1. O4 Pr1 Sb1 [P2₁/c]: r²SCAN static k value 15
2. K₂CoF₄ (potassium tetrafluorocobaltate(II)) [C2/m]: r²SCAN+U and HSE06 static k value 7